{"formula": "hcp-Ru STGB (10-11)[1-210] with Hf solute", "case": "substitutional at a Ru site 2.3 Å from the GB plane, one solute per 0.66 nm²", "xc": "r2SCAN", "remark": "this method missed its lab check", "impurity segregation energy with respect to the substitutional position in bulk Ru (negative = attractive) [eV]": -0.20}